Crystal & Space group & System & experiment & Theory & Shear modulus [GPa] & Young's modulus [GPa] \\
\hline
titanium monoarsenide & P6$_{3}$/mmc, no. 194 & - & - & DFT (PBEsol) & 78 & 196 \\
aluminium orthoborate & Pna2$_{1}$, no. 33 & - & - & DFT (r2SCAN) & 136 & 320 \\
Au$_{3}$AlO$_{4}$ & Cmmm, no. 65 & - & - & DFT (r2SCAN) & 62 & 165 \\
Remeika phase Ca$_{3}$Rh$_{4}$Sn$_{13}$ & - & - & - & DFT (r2SCAN) & 29 & 78 \\
Ca$_{2}$CoSn$_{5}$ & I$\bar{4}$2d, no. 122 & - & - & DFT (r2SCAN) & 13 & 37 \\
Sr$_{3}$ZnTcO$_{6}$ & R$\bar{3}$c, no. 167 & - & - & DFT (r2SCAN) & 54 & 140 \\
Mn$_{3}$AlB & Pm$\bar{3}$m, no. 221 & - & - & DFT (r2SCAN) & 89 & 204 \\
cubic perovskite BiGaO$_{3}$ & - & - & - & DFT (r2SCAN) & 103 & 264 \\
mohite (dicopper tin trisulfide) & - & - & - & r²SCAN+rVV10 & 29 & 77 \\
Zr$_{3}$FeB$_{4}$ & Pmmm, no. 47 & spin-paired calculation & - & DFT (r2SCAN) & 160 & 382 \\
Ba4Hf3Ta8O23 & P-3m1 & - & - & DFT (r2SCAN) & 120 & 300 \\
beryllium monoxide & Pnma, no. 62 & - & BeO (P63mc): shear modulus = 161.8 GPa (polycrystal, 298 K); BeO (hexagonal, P63mc): Young's modulus = 380 GPa & DFT (r2SCAN) & 99 & 248 \\
Ni$_{3}$SnN & Pm$\bar{3}$m, no. 221 & - & - & DFT (r2SCAN) & 49 & 135 \\
GaSn4Sb & P63mc & - & - & r²SCAN+rVV10 & 27 & 68 \\
ScBePS & P3m1, no. 156 & - & - & r²SCAN+rVV10 & 65 & 159 \\
V$_{3}$GaC & Cmcm, no. 63 & - & - & DFT (r2SCAN) & 93 & 240 \\
La2Fe2GaGe2Si & P1 & - & - & DFT (r2SCAN) & 59 & 145 \\
SrYMgZr2N5 & P3m1 & - & - & DFT (r2SCAN) & 80 & 206 \\
SnTaO3 & C2 & - & - & DFT (r2SCAN) & 37 & 95 \\
CuAlTeS & Cc, no. 9 & - & - & DFT (r2SCAN) & 32 & 84 \\
Fe3AlO6 & Pna21 & - & - & r²SCAN+U & 72 & 193 \\
ScIr$_{2}$ & P6$_{3}$/mmc, no. 194 & - & - & DFT (r2SCAN) & 79 & 213 \\
Al$_{2}$TeSe & P6$_{3}$mc, no. 186 & - & - & r²SCAN+rVV10 & 17 & 42 \\
CdCoFe2V2O10 & Pmn21 & - & - & DFT (r2SCAN) & 32 & 85 \\
Ti3Ta2N4 & P-3m1 & - & - & DFT (r2SCAN) & 156.6 & 399 \\
InGeTe & R$\bar{3}$m, no. 166 & - & - & r²SCAN+rVV10 & 17 & 43 \\
CoNi5Si3 & Pnma & - & - & DFT (r2SCAN) & 84 & 223 \\
Cu$_{2}$GaO$_{4}$ & Imma, no. 74 & - & - & r²SCAN+U+rVV10 & 69 & 185 \\
AgCuFe$_{2}$Se$_{4}$ & I$\bar{4}$, no. 82 & - & - & DFT (r2SCAN) & 17 & 46 \\
vanadium(III) iodide & P4$_{2}$/m, no. 84 & - & - & r²SCAN+U+rVV10 & 7 & 18 \\
Hf$_{4}$NbC$_{5}$ & R$\bar{3}$m, no. 166 & - & - & DFT (r2SCAN) & 204 & 484 \\
Ti$_{2}$MnFe$_{3}$ & R$\bar{3}$m, no. 166 & - & - & DFT (r2SCAN) & 89 & 219 \\